Simulation summary

Formula; Space group; Case; Functional; Remark; Result
Ga2AlBAs4; I-42m; -; PET-OMAD-S (machine-learned potential); -; bulk modulus 77 GPa
tin(II) bromide; C2/m; -; r2SCAN+rVV10; -; volume 31.2 Å³ per atom
LaAgOSe; P4/nmm; -; DFT-LDA; -; volume 18.5 Å³ per atom
Fe2RuAl3; P4/mmm; -; r2SCAN meta-GGA; doubtful: it relaxed to a cell whose proportions differ from the given one's by over 8%; net magnetic moment 0.67 μB per atom
GaAlB2N4; Amm2; -; r2SCAN meta-GGA; -; formation energy -0.92 eV per atom
wurtzite-derived Mg2SbN3; -; -0.8% uniaxial strain along [001]; HSE06 hybrid DFT; -; calculated band gap 2.69 eV
Pb4MgS3Se2; I4mm; -; r2SCAN meta-GGA; without LO-TO splitting; highest zone-center phonon frequency 285 cm⁻¹
Li4HgSb2; R-3m; -; r2SCAN+rVV10; doubtful: it includes the strain energy of another functional's geometry; formation energy -0.51 eV per atom
FeMn4; I4/m; -; SevenNet-0 (machine-learned potential); not the ground state; "shear modulus (Hill average) 74.28 GPa; Young's modulus (Hill average) 202.9 GPa; elastic constant C11 327.4 GPa; elastic constant C12 188.0 GPa; elastic constant C13 236.9 GPa; elastic constant C33 287.3 GPa"
KLi2P; R-3m; -; PET-OMAD-S+D3(BJ) (machine-learned potential); doubtful; "mean lattice thermal conductivity at 300 K 3.253 W/(m K); lattice thermal conductivity across the c axis at 300 K 4.086 W/(m K); lattice thermal conductivity along the c axis at 300 K 1.589 W/(m K); mean lattice thermal conductivity at 300 K with a single isotope of each element 3.314 W/(m K)"
YSc3In4; I4/mmm; -; GGA-PBEsol; without LO-TO splitting; highest zone-center phonon frequency 237 cm⁻¹
Ru2Co3Ag; P4/mmm; -; DFT-LDA; -; volume 11.9 Å³ per atom